- Cu in place of one Ni atom 4.3 Å below the Al-terminated NiAl(100) surface: rev-vdW-DF2 height of Cu relative to the top atomic plane of the clean surface -4.29 angstrom, displacement Δr of Cu from its nominal lattice site 0.02 angstrom, nearest-neighbor Cu–Al distance 2.52 angstrom, nearest-neighbor Cu–Ni distance 2.85 angstrom, QTAIM charge of Cu -1.30 e, maximum displacement of the host atoms 0.05 angstrom